DFT results

RPBE//rev-vdW-DF2 gives the reaction Hf(N(CH3)2)3(NH3)(Cp)* → Hf(HN(CH3)2)(N(CH3)2)2(NH2)(Cp)* on Hf/N-terminated HfN(100) (remark: this method puts whole depositions too far uphill) a surface reaction energy ΔE, each adsorbate in its own cell of -0.82 eV.
RPBE//rev-vdW-DF2 gives *CH3CHCHC(CH3)O → *CH3CCHC(CH3)O + *H on the Al/Ru-terminated RuAl(110) facet (remark: not checked against measurements) a surface reaction energy ΔE, each adsorbate in its own cell of 0.12 eV.
r²SCAN+rVV10//rev-vdW-DF2 gives CN* dissociation to C* and N* on Ni2Al3(10-11) terminated by Al (remark: not checked against measurements) a surface reaction energy ΔE, each adsorbate in its own cell of -2.26 eV.
RPBE//rev-vdW-DF2 gives the reaction cyclo[C(CH3)N(CH3)SiHN(CH3)]* → cyclo[C(CH3)N(CH3)SiN(CH3)]* + H* on Ni(111) (remark: not checked against measurements) a surface reaction energy ΔE, each adsorbate in its own cell of -0.29 eV.
RPBE//rev-vdW-DF2 gives decomposition of surface-bound cyclo[CH(SiH2)CHCHCHCH] to surface cyclopentadienyl and surface SiH2 on CoSi2(110) terminated by both Co and Si (remark: not checked against measurements) a surface reaction energy ΔE, each adsorbate in its own cell of 0.12 eV.
HSE06-D3(BJ)//r²SCAN+rVV10 predicts that the reaction Si2H5* → SiH2* + SiH3* (decomposition of an adsorbed fragment; the group's SiH3 moves to a surface Ge atom that is three or more bonds from its site, and its Si atom bonds to a surface Ge atom that is two bonds from its site) at the two atoms of one dimer (Ge-Si2H5 and Ge-H) on Ge monolayer on Si(001)-(2×1), bare except at the reaction site (2.36 nm² slab cell) (remark: not checked against measurements; the reference surface relaxed to a lower form) has a reaction energy to the product, at the best site found of -0.40 eV.
RPBE//rev-vdW-DF2 gives the reaction Si2H6* + I* → SiH3SiH2* + HI* on Sc/Si-terminated ScSi(010) (axes c < a < b) (remark: not checked against measurements) a surface reaction energy ΔE, each adsorbate in its own cell of 2.09 eV.
optB88-vdW//rev-vdW-DF2 predicts that the bond scission of adsorbed CHCHCCHCH that gives CHCHCCHC* and H* on iridium (100) (remark: not checked against measurements) has a surface reaction energy ΔE, each adsorbate in its own cell of 0.48 eV.
r²SCAN+rVV10 predicts that the reaction Si-N + CH3OH → Si-OCH3 + H-N of one molecule with one Si-N bond in vitreous Si2N2O (one bond chosen as representative, 1.72 Å long, coordination 4 N at the attacked Si and 3 Si at the leaving N, angles to the bond at that N 118° and 128°) (remark: this method missed its lab check on reaction energies; a learned potential made the glass; other bonds change too; the attacked bond doesn't fully break) has a net reaction energy E_rxn (reference: molecule in vacuum and empty glass matrix, negative values favorable) of 1.94 eV.
r²SCAN+rVV10//rev-vdW-DF2 gives the reaction CuO(iPr-amd)* → CuO* + iPr-amd* on Cu(111) (iPr-amd: N,N'-diisopropylacetamidinate) (remark: this method puts whole depositions too far uphill) a surface reaction energy ΔE, each adsorbate in its own cell of 0.83 eV.
r²SCAN on r²SCAN+rVV10 geometries predicts that the reaction Ge-Se + HF → Ge-F + H-Se of one molecule with one Ge-Se bond in vitreous GeSe2 (attack at the Ge of one GeSe4 unit, 2.38 Å bond taken as typical, leaving Se shared by 2 Ge with a bridging angle of 80°) (remark: the same calculation in r2SCAN+rVV10 missed its lab check on reaction energies; a learned potential made the glass) has a net reaction energy E_rxn (reference: molecule in vacuum and empty glass matrix, negative values favorable) of 0.43 eV.
optB88-vdW//rev-vdW-DF2 gives the reaction TaCp2(NH)* → TaCp(NH)* + (Cp)* on N-terminated ε-TaN(10-11) (remark: this method puts whole depositions too far uphill) a surface reaction energy ΔE, each adsorbate in its own cell of -0.64 eV.
PBE0-D3(BJ) on r²SCAN+rVV10 geometries predicts that the reaction W-O + HCl → W-Cl + H-O of one molecule with one W-O bond in vitreous WO3 (attack at the W of one WO4 unit, 1.81 Å bond taken as typical, leaving O shared by 2 W with a bridging angle of 124°) (remark: the same calculation in r2SCAN+rVV10 missed its lab check on reaction energies; a learned potential made the glass; its cells are open ones, with large voids; the search is unsure in glasses with a metal; the attacked bond doesn't fully break) has a net reaction energy E_rxn (reference: molecule in vacuum and empty glass matrix, negative values favorable) of -0.07 eV.
RPBE//rev-vdW-DF2 predicts that SiCl2I* → SiCl2* + I* on the Si-terminated Mo5Si3(110) surface (remark: not checked against measurements) has a surface reaction energy ΔE, each adsorbate in its own cell of -1.58 eV.
rev-vdW-DF2//r²SCAN+rVV10 gives the etch step (*Ge)Ge(OH)3 + H(g) → *Ge• + GeH(OH)3(g) (H• breaking the last Ge-Ge back bond) on Ge(111) covered by 1 ML H (one per top Ge atom) (lateral cell area of 1.25 nm²) (remark: not checked against measurements) a reaction energy at infinite separation of both reactants and products of -1.00 eV, a reaction energy before product desorption, relative to the separated reactants of -1.31 eV and an energy of the desorbed gaseous product relative to its adsorbed state of 0.30 eV.
optB88-vdW//rev-vdW-DF2 predicts that SiH2I2* scission to SiH2I* + I* on Si-terminated IrSi (011) (axis convention b < a < c) precovered by 8.9 Cl nm⁻² (simulation cell of 1.57 nm² in the surface plane) (remark: not checked against measurements; it may split as it lands) has a surface reaction energy ΔE, each adsorbate in its own cell of -0.93 eV.
r²SCAN+rVV10 gives the reaction Zn-O + H2 → Zn-H + H-O of one molecule with one Zn-O bond in vitreous InGaZnO4 (at one 1.99 Å bond picked for a low product, with the attacked Zn bonded to 4 O, and the leaving O to 1 Ga, 1 Zn and 1 In at angles of 100° and 116° to the bond) (remark: this method missed its lab check on reaction energies; a learned potential made the glass; other bonds change too; the search is unsure in glasses with a metal; reducing the cations instead may be far more favourable; includes a lasting rearrangement of the glass) a net reaction energy E_rxn (reference: molecule in vacuum and empty glass matrix, negative values favorable) of -0.34 eV.
rev-vdW-DF2 predicts that the surface reaction in which adsorbed Rh(hfac) on Rh(100) yields Rh(CF3C(O)CC(CF3)O)* and H* (hfac: hexafluoroacetylacetonate) (remark: this method puts whole depositions too far uphill; a bond is so stretched that an adsorbate may be little more than its pieces; a ligand is bound by another atom than usual) has a surface reaction energy ΔE, each adsorbate in its own cell of -0.14 eV.
r²SCAN on r²SCAN+rVV10 geometries predicts that the reaction Nb-O + H2S → Nb-SH + H-O of one molecule with one Nb-O bond in vitreous Nb2O5 (for cleavage of one 3.39 Å bond selected for a low transition-state energy, where the attacked Nb has 5 O neighbors and the departing O has 2 Nb neighbors, with angles of 113° and 134° to the bond at that O) (remark: the same calculation in r2SCAN+rVV10 missed its lab check on reaction energies; a learned potential made the glass; other bonds change too; the search is unsure in glasses with a metal; the attacked bond doesn't fully break; counted from a lower form of the glass) has a net reaction energy E_rxn (reference: molecule in vacuum and empty glass matrix, negative values favorable) of -0.16 eV.
rev-vdW-DF2 gives the elementary step AlH2(acac)(ads) → AlH2(ads) + acac(ads) on NiAl(100) with Al termination (acac: acetylacetonate) (remark: this method puts whole depositions too far uphill; a bond is so stretched that an adsorbate may be little more than its pieces) a surface reaction energy ΔE, each adsorbate in its own cell of 0.18 eV.
optB88-vdW//rev-vdW-DF2 gives the formation of CoCl* and Cl* from CoCl2* on the Co/Si-terminated CoSi(100) slab with CH3 preadsorbed at a surface density of 6.8 nm⁻² (simulation cell of 1.17 nm² in the surface plane) (remark: this method puts whole depositions too far uphill; the layer rearranges into a higher form than its reference, and a lower one may exist) a surface reaction energy ΔE, each adsorbate in its own cell of -0.13 eV.
ωB97M-V//r²SCAN+rVV10 predicts that the etch step (*N)SiF3 + HCl(g) + H2O(g) → *NH + H2O(g) + SiClF3(g) (HCl breaking the last Si-N back bond, with H2O as the proton's relay; once the site has reacted with 2 HF; the site also has a dative bond) on β-Si3N4(0001) with 6.0 × 10^14 cm⁻² NH2 and 6.0 × 10^14 cm⁻² NH (lateral cell area of 1.50 nm²) (remark: not checked against measurements; other bonds change too; the by-product is still bonded; the reference surface relaxed to a lower form) has a reaction energy before product desorption, relative to the separated reactants of -1.27 eV and a total desorption energy of both volatile products of 1.34 eV.
ωB97M-V//r²SCAN+rVV10 predicts that the reaction GeH4(g) + H* → GeH3* + H2(g) (exchange with a surface group; the molecule's H atom bonds to the surface group's H atom, and the rest of the molecule stays on the surface) at a surface Ga atom on H-terminated GaN(0001) (fractional H surface coverage 0.75, slab supercell with 1.05 nm² surface area per side) (remark: not checked against measurements) has a reaction energy ΔE, separated reactants → adsorbed products (before desorption) of -0.41 eV and an energy needed to release the adsorbed product into the gas phase of 0.02 eV.
RPBE//r²SCAN+rVV10 predicts that the ligand transfer F* + SiCl3(CH3) → Cl* + SiFCl2(CH3), which hands Cl to a top In atom (originally bonded to 3 O and 3 F) on fluorinated (111) facet of bixbyite In2O3 carrying 3.4 F per square nanometre (lateral cell area of 1.78 nm²) (remark: not checked against measurements) has a reaction energy at infinite separation of both reactants and products of -0.63 eV, a reaction energy before product desorption, relative to the separated reactants of -0.25 eV and an energy of the desorbed gaseous product relative to its adsorbed state of -0.38 eV.